## La6IrO12 [R-3], neutral O vacancy (next to 1 Ir), 38-atom cell
r²SCAN results
calculated maximum gap around the Fermi energy: 1.363 eV
calculated HOMO-LUMO gap: 0.306 eV

## Al2Se5 [C2/m], sheet, 2 layers
rVV10 results
calculated smallest direct gap: 1.441 eV